Q: What does PBEsol ΔSCF on r2SCAN+rVV10 geometries give for a Cl atom (bonded to Mo; Cl-Mo 2.25 Å; one of 2 alike) of intact adsorbed MoOCl4 on silicon (100) surface in the 2×1 reconstruction with one hydrogen atom bonded to each dimer atom (θ = 0.85 nm⁻²) (remark: not checked against measurements; partly dissociated, with a bond stretched by over 18%; at best metastable, as a reacted form is lower; a bond of the surface opens; less sure, as electrons probably drifted into a level that the hole pulls down)?
A: The Cl 2p3/2 binding energy shift relative to Cl bonded to Mo in gas-phase MoOCl4 is -2.32 eV.

Q: What does r2SCAN on r2SCAN+rVV10 geometries give for a Cl atom (bonded to Si) of intact adsorbed SiH2Cl2 on bare β-Si3N4(10-10) (coverage 0.76 per nm²) (remark: at best metastable, as a reacted form is lower)?
A: The Bader atomic charge q(Cl) in the electronic ground state is -0.74 e, the final-state partial charge on Cl from Bader analysis, including the charge of the core hole is 0.04 e and the core-hole-induced increase in the adsorbate's Bader electron count (overestimates CT) is 0.19.

Task: estimate the r2SCAN result for a Zn atom (bonded to 3 O; to 4 O without the defect; 1.86 Å from the defect) at an O vacancy (charge +2; the missing O was bonded to 4 Zn; nearest metals Zn at 1.6 Å, Zn at 1.9 Å, Zn at 2.2 Å, Zn at 2.5 Å and Zn at 3.1 Å) in amorphous GaZnO_x (Ga/Zn = 1/5) (remark: such values missed their lab check; a learned potential made the glass; includes a lasting rearrangement of the glass).
Answer: zinc-67 quadrupolar coupling C_Q 44.8 MHz and quadrupolar asymmetry parameter η_Q 0.11

Task: estimate the r2SCAN+rVV10 result for the band of the Si-O stretch of OH bonded to Hf and Si (one mode per cell) at the reacting site after the step Hf-O-H* + HfCl4 → Hf-O-HfCl3* + HCl (earlier: HfCl4 binds at O-H and loses Cl as HCl, then H2O replaces the grafted group's Cl with OH, releasing HCl (three times)) on α-cristobalite SiO2(101) slab bearing 4.9 single silanols (≡Si-OH) per square nanometer of surface (cell area 1.6 nm²) (remark: such values missed their lab check in r2SCAN+rVV10; the product may have lower forms; less sure, as it couples to atoms that were held).
Answer: band position (harmonic approximation) 819 cm^-1 and harmonic frequency ω of the deuterated analog (D for H) 792 cm^-1

Q: What does HSE06 on r2SCAN geometries give for an O atom (bonded to 2 In and 1 Ga; 3.09 Å from the defect) at an O vacancy holding two H (charge +2; as one H on metal and a hydroxyl; the missing O was bonded to 3 Ga; nearest metals Ga at 1.9 Å, Ga at 1.9 Å, Ga at 3.1 Å, Ga at 3.8 Å and Ga at 3.9 Å) in amorphous InGaO_x (In/Ga = 1/5) (remark: such values missed their lab check; a learned potential made the glass)?
A: The ¹⁷O NMR quadrupolar coupling parameter C_Q is 5.45 MHz.

Q: What does HSE06 on r2SCAN geometries give for an O atom (bonded to 4 In at 2.14 to 2.29 Å) in amorphous In-Ga oxide (In:Ga = 2:1) (defect-free, quenched sample 6) (remark: such values missed their lab check; a learned potential made the glass)?
A: The ¹⁷O NMR quadrupolar coupling parameter C_Q is -3.26 MHz.

Q: What does r2SCAN+rVV10 on rev-vdW-DF2 geometries give for an ordered monolayer of the alcohol C18H38O (R-OH → RO* + ½ H2, R = octadecyl) on (0001) face of bare cobalt (packing density 3.81 molecules/nm², 1 per supercell) (remark: not checked against measurements)?
A: The per-molecule reaction energy ΔE_r (from the uncoated surface and gaseous reactant, ΔE_r < 0 favorable) is -2.48 eV and the work function Φ of the uncoated substrate is 5.11 eV.

Q: What does HSE06 on r2SCAN geometries give for a Zn atom (bonded to 4 O; to 5 O without the defect; 2.38 Å from the defect) at an O vacancy (charge 0; the missing O was bonded to 1 Ga and 3 Zn; nearest metals Zn at 1.4 Å, Ga at 1.7 Å, Zn at 1.9 Å, Zn at 2.4 Å and Zn at 3.4 Å) in amorphous GaZnO_x (Ga/Zn = 1/2) (remark: such values missed their lab check; a learned potential made the glass)?
A: The zinc-67 quadrupolar coupling C_Q is -27.7 MHz.

Q: What does ωB97M-V/SMD//B3LYP-D4 give for the aqueous reaction step H3PO4 + Al(NH2)2(NH3)(NHAl(NH2)2(NH3)) → P(O)(OH)2(OAl(NH2)2(NH3)) + Al(NH2)3(NH3) (1 mol dm⁻³ in pure water, undissociated forms, no explicit solvent) (remark: checked against only a few measurements)?
A: The change in Gibbs energy on reaction at 25 °C is -157.6 kJ mol⁻¹ and the reaction electronic energy is -160.7 kJ mol⁻¹.

Task: estimate the HSE06 ΔSCF on r2SCAN geometries result for an O atom (neighbours Ga at 1.82 Å (which has 4 O), Ga at 1.87 Å (4 O), In at 2.27 Å (6 O); 2.66 Å from the defect) at an O vacancy (charge +2; the missing O was bonded to 2 Ga and 1 Zn; nearest metals Ga at 2.5 Å, Zn at 2.7 Å, Ga at 2.7 Å, Ga at 2.9 Å and Ga at 3.1 Å) in amorphous In-Ga-Zn oxide (In:Ga:Zn = 1:2:1) (remark: not checked against measurements; a learned potential made the glass; without the cell's charged background, about 0.2 eV higher per unit of positive charge).
Answer: oxygen 1s core-level binding energy minus its mean value in the film without defects 0.57 eV

Task: estimate the rev-vdW-DF2 result for Cp adsorbed on Si-terminated NiSi2(111) precovered with 15.6 Si per nm² (1.15 nm² cell).
Answer: net Bader charge of the adsorbate -0.59 e, ΔΦ_ads -0.43 eV and highest harmonic vibrational frequency of the adsorbate 3132 cm^-1

Q: What does HSE06 give for an Al–Ta defect pair (Al_Hf–Ta_Hf) in hafnia (HfO2) (Pca2_1, no. 29) (lowest formation energy configuration for each q) (remark: not checked against measurements)?
A: The ε(0/1-) − E_v is 4.99 eV, the pressure coefficient of ε(0/-1) − E_V is 17 meV/GPa and the ∂(E_CBM − ε(0/-1))/∂P is -8 meV/GPa.

Task: estimate the transition-state theory on PBEsol result for Co adatom at a close-packed Pd(100) step (remark: the same calculation in r2SCAN+rVV10 missed its lab check on barriers; the prefactor is assumed, and may be tenfold off).
Answer: push-out rate per path for descending the step at 25 °C 960000 s⁻¹, push-out rate per path for descending the step at 100 °C 2.1e+07 s⁻¹, push-out rate per path for descending the step at 250 °C 6.8e+08 s⁻¹ and push-out rate per path for descending the step at 400 °C 4.8e+09 s⁻¹

Task: estimate the r2SCAN result for vacancy-mediated Pt diffusion in zirconium monocarbide (ZrC) (Fm-3m, no. 225) (substituting for Zr, as a complex with a vacant Zr site) (remark: this method missed its lab check; a lower path may be missing).
Answer: diffusion activation energy at constant vacancy concentration 3.14 eV

Task: estimate the r2SCAN result for the Te knock-on in antimony(III) telluride (Sb2Te3) (quintuple-layer tetradymite, 3 bonded Sb, 140 atoms at 0 K with the r2SCAN+rVV10 lattice, PKA direction roughly 3° from [000-1], 121° from pointing at a bonded neighbour, its line passing 2.2 Å from the Sb atom 4.8 Å ahead, a single 10.9 eV recoil event) (remark: not checked against measurements).
Answer: stored energy of the relaxed damage 2.65 eV

Task: estimate the ωB97M-V//ωB97X-D3(BJ) result for gaseous Rh(OH)2Cl.
Answer: singlet–triplet splitting E(T) − E(S) 25.7 kJ mol⁻¹